{"compound": "4H-SiC", "space_group": "P63mc", "system": "B on Si's site next to Ga on Si's site, in its lowest form at each charge", "method": "DFT-HSE06", "remark": "not checked against measurements", "change in formation energy at a hydrostatic volume change of -1.5% (charge 0) [meV]": -32, "change in formation energy at a hydrostatic volume change of +1.5% (charge 0) [meV]": 21, "change in formation energy at -2% biaxial strain in the (001) plane (charge 0) [meV]": -225, "change in formation energy at +2% biaxial strain in the (001) plane (charge 0) [meV]": 64, "change in formation energy at -1% strain under uniaxial stress along [100] in the most favourable orientation (charge 0) [meV]": -106, "change in formation energy at +1% strain under uniaxial stress along [100] in the most favourable orientation (charge 0) [meV]": -9}
{"compound": "θ-Al2O3", "space_group": "C2/m", "system": "F on O's site next to F on O's site, in its lowest form at each charge", "method": "DFT-HSE06", "remark": "the pair may not be bound; not checked against measurements", "change in formation energy at a hydrostatic volume change of -1.5% (charge +2, Fermi level at the valence band top) [meV]": 72, "change in formation energy at a hydrostatic volume change of +1.5% (charge +2, Fermi level at the valence band top) [meV]": -76, "change in formation energy at -2% biaxial strain in the (001) plane (charge +2, Fermi level at the valence band top) [meV]": 134, "change in formation energy at +2% biaxial strain in the (001) plane (charge +2, Fermi level at the valence band top) [meV]": -152, "change in formation energy at -1% strain under uniaxial stress along [100] (charge +2, Fermi level at the valence band top) [meV]": -18, "change in formation energy at +1% strain under uniaxial stress along [100] (charge +2, Fermi level at the valence band top) [meV]": 15}